Calculated properties

compound, space group, functional, ΔE_f [eV atom⁻¹]
CCuNSe, "P6_3mc, #186", r²SCAN, 0.21